{"compound": "In4GaP4Sb", "space_group": "Imm2", "system": "(010) surface, 6.3 Å film", "method": "hybrid DFT (HSE06)", "calculated electronic band gap [eV]": 0.20}
{"compound": "monoclinic ordered GaP0.4As0.4Sb0.2", "space_group": "C2", "method": "hybrid DFT (HSE06)", "calculated electronic band gap [eV]": 1.74}
{"compound": "hexagonal Co3Ta2Si", "space_group": "P63/mmc", "system": "(10-10) face, 4.2 Å thick film", "method": "HISS", "calculated electronic band gap [eV]": 0.00}
{"compound": "monoclinic AlNi2Pt6", "space_group": "C2/m", "system": "(100) face, 8.1 Å thick film", "method": "r²SCAN+rVV10", "calculated electronic band gap [eV]": 0.00}
{"compound": "orthorhombic Al2ZnBa2", "space_group": "Immm", "system": "(010) face, 6.8 Å thick film", "method": "HISS+SOC", "calculated electronic band gap [eV]": 0.00}
{"compound": "scheelite-type ReNaO4", "system": "(001) face, 11.5 Å thick film", "method": "HSE06@PBE", "calculated electronic band gap [eV]": 5.17}
{"compound": "CsYbI3", "space_group": "Pnma", "system": "(001) surface, 16.6 Å film", "method": "HSEsol", "remark": "4f levels left out", "calculated electronic band gap [eV]": 4.64}
{"compound": "Y4AsTe3", "space_group": "I4/mmm", "system": "(100) surface, 9.0 Å film", "method": "hybrid DFT (HSE06)", "calculated electronic band gap [eV]": 0.00}
{"compound": "orthorhombic ZnBeS2", "space_group": "Pmn21", "system": "(010) face, 14.5 Å thick film", "method": "HSE12s", "calculated electronic band gap [eV]": 3.93}
{"compound": "Mg3Ni2In2", "space_group": "R-3m", "system": "(0001) surface, 13.9 Å film", "method": "DFT-PBEsol", "calculated electronic band gap [eV]": 0.00}
{"compound": "rhombohedral Pd3Te2", "space_group": "R32", "system": "(0001) face, 7.9 Å thick film", "method": "hybrid DFT (HSE06)", "calculated electronic band gap [eV]": 0.00}
{"compound": "tetragonal InAu4Sc5", "space_group": "P4/mmm", "system": "(101) face, 9.9 Å thick film", "method": "hybrid DFT (HSE06)", "calculated electronic band gap [eV]": 0.00}
{"compound": "Ba2Zn2Se3S", "space_group": "Pm", "method": "hybrid DFT (HSE06)", "calculated electronic band gap [eV]": 2.98}
{"compound": "triclinic HMnCl3", "space_group": "P-1", "method": "HISS", "remark": "not the ground state", "calculated electronic band gap [eV]": 5.51}
{"compound": "rhombohedral Co2Sb3", "space_group": "R-3c", "system": "(10-11) face, 10.5 Å thick film", "method": "PBEsol+DMFT", "calculated electronic band gap [eV]": 0.00}
{"compound": "orthorhombic CuV5", "space_group": "Cmmm", "system": "(010) face, 18.0 Å thick film", "method": "HISS", "calculated electronic band gap [eV]": 0.00}
{"compound": "rhombohedral PdSrF6", "space_group": "R-3m", "system": "(11-20) face, 10.9 Å thick film", "method": "TASK", "calculated electronic band gap [eV]": 2.17}
{"compound": "tetragonal Mo3Ta2", "space_group": "P4/mmm", "system": "(101) face, 12.5 Å thick film", "method": "hybrid DFT (HSE06)", "calculated electronic band gap [eV]": 0.00}
{"compound": "trigonal AuAg2Ni9C3", "space_group": "P-3m1", "method": "optPBE-vdW", "calculated electronic band gap [eV]": 0.00}
{"compound": "orthorhombic Ag3AsSe4", "space_group": "Pmn21", "system": "(100) face, 4.0 Å thick film", "method": "hybrid DFT (HSE06)", "calculated electronic band gap [eV]": 1.25}
{"compound": "tetragonal AlPt2Mg", "space_group": "I4/mmm", "system": "(100) face, 8.2 Å thick film", "method": "DFT-PBEsol", "calculated electronic band gap [eV]": 0.00}
{"compound": "Ti3VC2N2", "space_group": "C2/m", "method": "hybrid DFT (HSE06)", "calculated electronic band gap [eV]": 0.00}
{"compound": "ZrSe2Cl2", "space_group": "C2/m", "system": "sheet, 2 layers", "method": "HSE12", "calculated electronic band gap [eV]": 2.53}
{"compound": "tetragonal Fe2BaSe4", "space_group": "I4/m", "system": "(101) face, 4.3 Å thick film", "method": "DFT (r2SCAN)", "remark": "not the ground state; doubtful", "calculated electronic band gap [eV]": 0.00}
{"compound": "orthorhombic BeCsF3", "space_group": "P212121", "system": "(100) face, 9.6 Å thick film", "method": "sX-LDA", "calculated electronic band gap [eV]": 8.22}
{"compound": "trigonal ordered YPt2In0.5Ga0.5", "space_group": "P-3m1", "system": "(10-10) face, 3.8 Å thick film", "method": "HISS+SOC", "calculated electronic band gap [eV]": 0.00}
{"compound": "tetragonal Ta2Ge", "space_group": "I4/mcm", "system": "(101) face, 6.0 Å thick film", "method": "HISS", "calculated electronic band gap [eV]": 0.00, "experimental value": "bulk Ta2Ge (phase not stated): band gap = 0 eV (a metal, no gap)"}
{"compound": "monoclinic Mo8W2Ta", "space_group": "C2/m", "method": "hybrid DFT (HSE06)", "calculated electronic band gap [eV]": 0.00}
{"compound": "anti-PbCl2-type Rb2Te", "system": "(010) face, 8.2 Å thick film", "method": "hybrid DFT (HSE06)", "calculated electronic band gap [eV]": 2.01, "experimental value": "bulk Rb2Te (phase not stated): band gap = 3.3 eV"}
{"compound": "monoclinic ordered Mg0.25Cd0.25Zn0.5Te0.625Se0.375", "space_group": "Pm", "method": "r²SCAN0", "calculated electronic band gap [eV]": 2.68}
{"compound": "TiNb2Ru3", "space_group": "P-3m1", "method": "HSE12", "calculated electronic band gap [eV]": 0.00}
{"compound": "tetragonal FeSi2", "space_group": "P42/mnm", "method": "optPBE-vdW", "calculated electronic band gap [eV]": 0.30, "experimental value": "FeSi2 (Cmce): band gap = 0.87 eV (direct, optical absorption)"}